Task: estimate the r²SCAN+SOC result for Hg3BiClI2 (space group Pm).
Answer: mean atomic volume 37.7 A^3/atom

Q: What does r²SCAN+rVV10 give for Ga₃N₇Sc₄ (space group R3m)?
A: The mean atomic volume is 10.5 A^3/atom.

Task: estimate the TM result for CaMgTe₂ (space group P4/mmm).
Answer: mean atomic volume 29.0 A^3/atom

Q: What does BEEF-vdW give for O₅PbTi₂ (space group Pmmn)?
A: The mean atomic volume is 14.7 A^3/atom.

Task: estimate the rVV10 result for PtSeTe (space group P-3m1) (-2.25% uniaxial strain along [1-100]).
Answer: mean atomic volume 23.9 A^3/atom

Q: What does vdW-DF3-opt1 give for As₂Mg₃NaPZn (space group Pmm2)?
A: The mean atomic volume is 22.0 A^3/atom.

Q: What does r²SCAN give for Ga7AlN5As3 (space group P3m1) (-3% biaxial strain in the (0001) plane)?
A: The mean atomic volume is 14.4 A^3/atom.

Task: estimate the GGA-PBEsol result for CdMg₂Se₃ (space group Cc).
Answer: mean atomic volume 26.8 A^3/atom

Q: What does GGA-PBEsol give for B₂NiW₂ (space group Immm)?
A: The mean atomic volume is 10.2 A^3/atom.

Q: What does LDA give for GaHfTa (space group P4/nmm)?
A: The mean atomic volume is 17.7 A^3/atom.

Task: estimate the HSE06 result for Fr2RbBiH3F3 (space group Fmm2).
Answer: mean atomic volume 24.8 A^3/atom

Task: estimate the LDA result for Nb₃Ti₂ (space group R-3m).
Answer: mean atomic volume 16.6 A^3/atom